Calculated properties

Crystal & Symmetry & Functional & Computed electronic band gap [eV] \\
\hline
magnesium lanthanum titanium oxide MgLa2TiO6 & P21/c, #14 & DD-RSH-CAM+SOC & 6.43 \\
GaAl3N3As & P3m1, #156 & HISS+SOC & 0.00 \\